Within SevenNet-0 (machine-learned potential), neutral V_Zn in SrZnBiSb (C2/m) (32-atom host supercell, chemical potentials taken from the elemental phases) is found to have a formation energy of 0.0 eV.
Within DFT (PBEsol), neutral V_P in Zr5Pb3P (P63/mcm) (36-atom host supercell, chemical potentials taken from the elemental phases) is found to have a formation energy of 2.6 eV.
Neutral V_P in CdSiAsP (I212121) (32-atom host supercell, chemical potentials taken from the elemental phases) was studied in SOGGA (remark: doubtful: it includes the strain energy of another functional's geometry), where its formation energy equals 2.7 eV.
Neutral V_Ta in TaWRu6 (P4/mmm) (32-atom host supercell, chemical potentials taken from the elemental phases) was studied in PET-OMat-S (machine-learned potential), where its formation energy equals 4.5 eV.
Neutral V_Ti in Ti3Cu4Si2 (P-62m) (27-atom host supercell, chemical potentials taken from the elemental phases) was studied in SevenNet-0 (machine-learned potential), where its formation energy equals 2.4 eV.
Neutral V_K (site 2 of 2) in K3Ta2FeO9 (P-3m1) (30-atom host supercell, chemical potentials taken from the elemental phases) was studied in GAM (remark: doubtful: it includes the strain energy of another functional's geometry), where its formation energy equals 3.4 eV.
Within DFT-LDA, a neutral Cd interstitial in CdHg2Zn3S6 (P3m1) (48-atom cell, from the pure elements) (remark: doubtful: it includes the strain energy of another functional's geometry) is found to have a formation energy of 0.7 eV.
Within r2SCAN meta-GGA, neutral H_i in CoSe (P-3m1) (36-atom supercell, Co-rich conditions) (remark: doubtful: it includes the strain energy of another functional's geometry) is found to have a formation energy of 0.6 eV.
Neutral V_S in Pt2SSe3 (P3m1) (24-atom host supercell, chemical potentials taken from the elemental phases) was studied in optB88-vdW (remark: doubtful: it includes the strain energy of another functional's geometry), where its formation energy equals 2.1 eV.
A neutral Ru vacancy in Ti3MoRuCo (P4mm) (24-atom cell, from the pure elements) was studied in r²SCAN+rVV10, where its formation energy equals 2.6 eV.
Neutral V_Si (site 1 of 9) in Si (P21/m) (36-atom host supercell, chemical potentials taken from the elemental phases) was studied in optPBE-vdW (remark: doubtful: it includes the strain energy of another functional's geometry), where its formation energy equals 2.0 eV.
Neutral Co_Pd in Ti4Co3Pd (R-3m) (32-atom host supercell, chemical potentials taken from the elemental phases) was studied in vdW-DF-cx (remark: doubtful: it includes the strain energy of another functional's geometry), where its formation energy equals 0.3 eV.
A neutral P-on-As antisite in In4NPAs2 (Pmm2) (32-atom cell, from the pure elements) was studied in r2SCAN meta-GGA, where its formation energy equals -0.1 eV.
Neutral V_As (next to 3 Hf and 3 Zr) in Hf3ZrSb2As2 (P3m1) (32-atom host supercell, chemical potentials taken from the elemental phases) was studied in HSE06 hybrid DFT (remark: doubtful: it includes the strain energy of another functional's geometry), where its formation energy equals 4.7 eV.
Neutral V_Te (3-fold site) in Ag2Te2Se (P-1) (30-atom host supercell, chemical potentials taken from the elemental phases) was studied in DFT (PBEsol), where its formation energy equals 0.7 eV.
Within DFT (PBEsol), neutral Ir_Fe in Fe2Ir9Rh (P4/mmm) (48-atom host supercell, chemical potentials taken from the elemental phases) (remark: doubtful: the cell may not be fully relaxed) is found to have a formation energy of -0.2 eV.